Calculated properties

We ran ωB97M-V/SMD//B3LYP-D4 on the aqueous cleavage of the Si-N bond of Si(NH2)F2-N(SiH3)2 (a cluster model of silicon nitride) by F⁻ with NH4⁺ (3 further explicit waters, etchant at 1 mol/L, its parts already together, associative path) (remark: this method missed its lab check; probably overstates the barrier, as another protonated group would leave first; counts from a minimum that may not be reached; ωB97M-V's Si-N barriers are far below those from measured etch rates) and found that its electronic part (gas phase) of the Gibbs activation barrier at 25 °C is 40.4 kJ mol⁻¹, its continuum solvation component of the Gibbs free energy barrier at 25 °C is 6.7 kJ mol⁻¹, its ZPE part of the Gibbs barrier (25 °C) is 0.5 kJ mol⁻¹, its finite-temperature enthalpy correction to the Gibbs free energy barrier (without ZPVE) at 25 °C is 1.8 kJ mol⁻¹ and its activation entropy term −TΔS‡ at 25 °C is -5.5 kJ mol⁻¹. We ran ωB97M-V/SMD//B3LYP-D4 on the aqueous cleavage of the Si-O bond of Si(OH)3-OGa(OH)2(H2O) (a cluster model of a silicate of Ga) by HF2⁻ (3 further explicit waters, etchant at 1 mol/L, associative path) (remark: this method missed its lab check; the metal has fewer neighbors than in many solids, so may react far more easily than its film; the metal may hold too few waters; forms with a further bridge, which can be much lower, were left out) and found that its electronic part (gas phase) of the Gibbs activation barrier at 25 °C is 51.6 kJ mol⁻¹, its continuum solvation component of the Gibbs free energy barrier at 25 °C is 13.9 kJ mol⁻¹, its ZPE part of the Gibbs barrier (25 °C) is -19.5 kJ mol⁻¹, its finite-temperature enthalpy correction to the Gibbs free energy barrier (without ZPVE) at 25 °C is 0.5 kJ mol⁻¹ and its activation entropy term −TΔS‡ at 25 °C is -2.1 kJ mol⁻¹.